Computed values

DFT (r2SCAN) run on Ta4N3 [I4/mmm], interstitial Ag, vacancy-ordered rock-salt structure (remark: not checked against measurements; the ideal crystal is unstable in this method) finished: solution energy (against bulk Ag) = 7.01 eV
RPBE on rescaled r²SCAN geometries run on TiSi2 [Fddd, No. 70], one I atom captured by the Si monovacancy, I neighbouring 5 Ti and 9 Si, vacancy creation included, I from HI precursor giving off H2, Si removed to its elemental phase (remark: not checked against measurements) finished: solution energy (without zero-point energy) = 2.94 eV, solution energy (with zero-point energy from r2SCAN) = 2.97 eV
RPBE on rescaled r²SCAN geometries run on Ti5Si3 [P6_3/mcm, No. 193], one C atom captured by the Si monovacancy, relative to the defect-free crystal, C adjacent to 6 Ti, CH4 as C source and H2 as by-product, pure Si as reservoir for the removed Si (remark: not checked against measurements) finished: solution energy (without zero-point energy) = 3.14 eV, solution energy (with zero-point energy from r2SCAN) = 2.59 eV
DFT (r2SCAN) run on TaN [P-62m], Ge on Ta's site, the lowest of the inequivalent sites, rich limits set by the pure elements or spontaneous vacancies, ignoring other compounds (remark: not checked against measurements; may not be converged with the cell's size) finished: solution energy (Ta-rich, Ge from bulk Ge) = 3.90 eV, solution energy (N-rich, Ge from bulk Ge) = 1.20 eV
PBEsol on r²SCAN geometries run on an extra Al atom in amorphous TiB2, relaxed from the largest voids, mean over sites (remark: not checked against measurements; a learned potential made the glass; the glass settled further at some sites; an estimate, as the glass settled further at some sites) finished: solution energy (against bulk Al) = 0.00 eV
HSE06 on r²SCAN geometries run on added Rh atom in a-SiBCN (8% H), charge state +1, EF at midgap, averaged over the lowest-energy site of each cell (remark: not checked against measurements; the glass is a bond-switching model; the guest binds to a flaw of the glass in some cells; charge or spin leaves the guest in some cells; the glass settled further in some cells) finished: solution energy (against a free Rh atom) = -4.84 eV
RPBE on r²SCAN geometries run on an extra Ga atom in amorphous Ru72B28, relaxed from the largest voids, mean over sites (remark: not checked against measurements; a learned potential made the glass) finished: solution energy (against bulk Ga) = 0.20 eV
RPBE on rescaled r²SCAN geometries run on Ti2N [P4_2/mnm, No. 136], interstitial Br atom, lowest-energy site, Br referenced to gas-phase Br2 (remark: not checked against measurements) finished: solution energy (without zero-point energy) = 4.27 eV, solution energy (with zero-point energy from r2SCAN) = 4.31 eV
DFT (r2SCAN) run on PtAl2 [Fm-3m, No. 225], Cu replacing Al (remark: not checked against measurements) finished: solution energy (against bulk Cu and bulk Al) = 1.45 eV
RPBE on rescaled r²SCAN geometries run on TaSi2 [P6_222, No. 180], one N atom captured by the Ta monovacancy, N adjacent to 4 Si, relative to the defect-free crystal and gas-phase N2, pure Ta as reservoir for the removed Ta (remark: not checked against measurements) finished: solution energy (without zero-point energy) = 4.20 eV, solution energy (with zero-point energy from r2SCAN) = 4.22 eV
optB86b-vdW on r²SCAN geometries run on W2N [I4_1/amd, No. 141], La replacing W (remark: not checked against measurements; the host's order may not be its lowest) finished: solution energy (against bulk La and bulk W) = 0.74 eV
RPBE on rescaled r²SCAN geometries run on Ta2N [P-31m, No. 162], one B atom captured by the Ta monovacancy, vacancy creation plus B insertion beside 5 Ta and 2 N, B2H6 dissociating to supply B and give off H2, removed Ta at the pure element's chemical potential (remark: not checked against measurements; a site further from the vacancy may bind it more) finished: solution energy (without zero-point energy) = 2.49 eV, solution energy (with zero-point energy from r2SCAN) = 2.18 eV
DD-PBE0 on r²SCAN geometries run on extra Mn atom in porous organosilicate glass (SiCOH) with two methyl groups to three Si, charge state +1, EF at midgap, averaged over the lowest-energy site of each cell (remark: not checked against measurements; the glass is a bond-switching model) finished: solution energy (against a free Mn atom) = -1.45 eV
RPBE on r²SCAN geometries run on Hf [P6_3/mmc, No. 194], Au on a lattice site (remark: not checked against measurements) finished: solution energy (against bulk Au) = -0.52 eV
optB86b-vdW on r²SCAN geometries run on Au [Fm-3m, No. 225], La on a lattice site (remark: not checked against measurements) finished: solution energy (against bulk La) = -1.88 eV
r²SCAN+rVV10 on rescaled r²SCAN geometries run on HfB2 [P6/mmm, No. 191], one F atom captured by the Hf monovacancy, F neighboring 6 B and 2 Hf, vacancy creation included, reference states: F2(g) for added F, elemental hafnium for removed Hf (remark: not checked against measurements) finished: solution energy (without zero-point energy) = 4.80 eV, solution energy (with zero-point energy from r2SCAN) = 4.82 eV
DFT (r2SCAN) run on TiAl3 [I4/mmm], Os on Ti's site (remark: not checked against measurements) finished: solution energy (against bulk Os and bulk Ti) = 0.52 eV
r²SCAN+rVV10 on rescaled r²SCAN geometries run on HfN [Fm-3m], Ar trapped at a vacancy of Hf, Ar next to 6 N and 12 Hf, including the vacancy's formation, Ar taken from Ar gas, removed Hf referred to the pure element (remark: not checked against measurements) finished: solution energy (without zero-point energy) = 7.11 eV, solution energy (with zero-point energy from r2SCAN) = 7.17 eV
DFT (r2SCAN) run on Ni3Si [Pm-3m, No. 221], K replacing Si, chemical potentials bounded by the elemental phases or spontaneous vacancy formation, competing compounds not considered (remark: not checked against measurements) finished: solution energy (Ni-rich, K from bulk K) = 5.15 eV, solution energy (Si-rich, K from bulk K) = 6.89 eV
DFT (r2SCAN) run on TiB2 [P6/mmm], In on B's site, rich limits set by the pure elements or spontaneous vacancies, ignoring other compounds (remark: not checked against measurements; may not be converged with the cell's size) finished: solution energy (Ti-rich, In from bulk In) = 7.05 eV, solution energy (B-rich, In from bulk In) = 8.73 eV
optB86b-vdW on r²SCAN geometries run on Ta2C [P-3m1, No. 164], Mg replacing Ta (remark: not checked against measurements) finished: solution energy (against bulk Mg and bulk Ta) = 2.36 eV
RPBE on rescaled r²SCAN geometries run on TiC [Fm-3m, No. 225], one N atom captured by the Ti monovacancy, 5-fold Ti-coordinated N, matrix C moved away from the lattice positions, vacancy E_f included, relative to N in N2(g) and removed Ti in its elemental phase (remark: not checked against measurements) finished: solution energy (without zero-point energy) = 3.93 eV, solution energy (with zero-point energy from r2SCAN) = 3.95 eV
DFT (r2SCAN) run on Ta2AlC [P6_3/mmc, No. 194], Ir replacing Ta (remark: not checked against measurements) finished: solution energy (against bulk Ir and bulk Ta) = 2.02 eV
DFT (r2SCAN) run on added Ga atom in a-TiB2, initially placed in the largest voids and relaxed, averaged over sites (remark: not checked against measurements; a learned potential made the glass; the glass settled further at some sites; an estimate, as the glass settled further at some sites) finished: solution energy (against bulk Ga) = 0.68 eV
optB86b-vdW on r²SCAN geometries run on NbC [Fm-3m, No. 225], Ag replacing Nb (remark: not checked against measurements) finished: solution energy (against bulk Ag and bulk Nb) = 5.90 eV
optB86b-vdW on r²SCAN geometries run on Ni2Al3 [P-3m1, No. 164], Ir replacing Al, lowest-energy inequivalent site, rich limits bounded by the elemental phases or spontaneous vacancy formation, competing compounds not considered (remark: not checked against measurements) finished: solution energy (Ni-rich, Ir from bulk Ir) = 0.26 eV, solution energy (Al-rich, Ir from bulk Ir) = 1.29 eV
DFT (r2SCAN) run on HfC [Fm-3m, No. 225], In replacing C (remark: not checked against measurements) finished: solution energy (against bulk In and diamond) = 6.83 eV
RPBE on r²SCAN geometries run on Al3Sc [Pm-3m, No. 221], Os replacing Sc, chemical potentials bounded by the elemental phases or spontaneous vacancy formation, competing compounds not considered (remark: not checked against measurements) finished: solution energy (Al-rich, Os from bulk Os) = 0.39 eV, solution energy (Sc-rich, Os from bulk Os) = 2.14 eV
optB86b-vdW on r²SCAN geometries run on OsAl [Pm-3m, No. 221], Ir replacing Os, chemical potentials bounded by the elemental phases or spontaneous vacancy formation, competing compounds not considered (remark: not checked against measurements) finished: solution energy (Os-rich, Ir from bulk Ir) = -1.24 eV, solution energy (Al-rich, Ir from bulk Ir) = -1.97 eV
optB86b-vdW on r²SCAN geometries run on V2AlC [P6_3/mmc, No. 194], Zn replacing C (remark: not checked against measurements) finished: solution energy (against bulk Zn and diamond) = 5.73 eV
PBEsol on r²SCAN geometries run on an extra Ag atom in hydrogenated amorphous silicon carbide (SiC:H) with 42% H, charge 0, mean over cells' lowest sites (remark: not checked against measurements; the glass is a bond-switching model) finished: solution energy (against bulk Ag) = 2.24 eV, solution energy (against a free Ag atom) = -0.85 eV
RPBE on r²SCAN geometries run on WN [Pm-3m, No. 221], Na replacing W (remark: not checked against measurements) finished: solution energy (against bulk Na and bulk W) = 3.52 eV